Simulation summary

Interstitial S in Y3BiO6 (R-3) was studied in r2SCAN, against HSE06's band edges, where its acceptor level above the VBM equals 1.30 eV and its deepest defect level measured from the nearest band edge equals 1.30 eV.
Within r2SCAN+rVV10, Rb2Sn2Te3 (P21/c) is found to have a ΔH_f of -0.71 eV per atom.
O20 Sn1 Ti9 (C2/m) was studied in hybrid DFT (HSE06), where its calculated E_g^SOC equals 3.44 eV.
β-MgMoO4 was studied in DFT (r2SCAN), where its ΔH_f equals -2.51 eV per atom. Measurements on MgMoO4 (C2/m) find a formation enthalpy of -329.9 kcal/mol, or -2.384 eV/atom (298 K).
Within r2SCAN+rVV10, Cd1 Pb1 Te2(10-14) surface (R-3m) is found to have an E_surf of 0.35 J m-2.
A neutral vacant Nb site in Nb1 O4 Tl1 (P2/c) (at the Nb-rich extreme) was studied in DFT (r2SCAN), where its formation enthalpy equals 14.17 eV.
Within r2SCAN+rVV10, Hg1 Mg1 Se4 Zn2 (I-42m) is found to have a mass per unit volume of 5.62 g/cm^3, an energy relative to competing phases of 29 meV per atom and a cohesive energy per atom of 2.91 eV per atom.
Within DFT (r2SCAN), Cu2HgSnS4 (I-42m) is found to have a lowest formation energy of an A_B + B_A antisite defect pair of 0.22 eV.